First-principles data

| Compound | Space group | System | Theory | Average volume per atom [Å3/atom] |
|---|---|---|---|---|
| Mo2 S6 Ti1 | Cm | +1% biaxial strain in the (100) plane | r2SCAN+D3(BJ) | 18.3 |